Simulation summary

## thermal ALD of Ru on Ru(10-15) from Ru(dmbd)(CO)3, then H2, doses: 10 Pa for 2 s then 100 Pa for 10 s, with 5 s purges, dmbd: 2,3-dimethylbutadiene
a mean-field microkinetic model on r2SCAN+rVV10//rev-vdW-DF2 (worse than guessing on published processes) results
remark: this model missed its lab check; every site acts as a step edge in the model; the model has no sink for the precursor's carbon, so any that stays limits growth; no growth of Ru; that may be false, as this functional puts deposition too far uphill
net areal density of Ru atoms added per cycle at 100 °C: 0.00 atoms/nm²
net areal density of Ru atoms added per cycle at 200 °C: 0.00 atoms/nm²